Calculated properties

We ran r2SCAN on the (111) surface plane of SrRh2B2 in Fddd, orthorhombic and found that its work function is 2.65 eV. When the (111) surface of Li2BaLaGe3 in Cmcm is calculated with PBE, the surface energy is 0.70 J/m². We ran r2SCAN on HfCoGa5 in P4/nmm and found that its largest atomic moment is 1.01 μB, its magnetisation is 0.08 T, its size of the spin polarisation at Fermi level is 5 % and its lead of parallel spins over the best other order is 15 meV per magnetic atom. We ran r2SCAN on PbMgI4 in P2/m and found that its electronic permittivity by r2SCAN is 4.83. When kyawthuite (bismuth antimonate) is calculated with HSE06, the theoretical least direct gap is 4.30 eV. We ran r2SCAN+rVV10 on La2ThBi3 in I4/mmm and found that its formation energy is -1.14 eV per atom. When Ag3Pd/Ag(111) at 400 °C and 100 Pa is calculated with RPBE, the lowest exchange energy with the second layer is -0.19 eV and the barrier of O + H is 0.69 eV. When the (10-10) surface plane of DyBi3O6 in R-3, rhombohedral is calculated with r2SCAN (remark: perhaps lowered by a distortion), the surface energy is 0.38 J/m². When olivine-type LiScSiO4 is calculated with r2SCAN, the hole self-trapping energy is 0.81 eV and the depth of the self-trapped hole's level is 2.14 eV. We ran PBEsol on a 16 µm, 4×10¹⁵ cm⁻³ doped 2H-GaN drift layer and found that its energy above the binaries is 0.0 meV per atom. We ran r2SCAN on CuAu-ordered copper gallium sulfide in P-4m2, tetragonal (NSP calculation) and found that its formation energy is -0.70 eV per atom. When Mg(pyrazine)2SiF6 at +1% strain is calculated with r2SCAN-D4 geometry with van der Waals radii, the free diameter at the neck is 3.60 Å.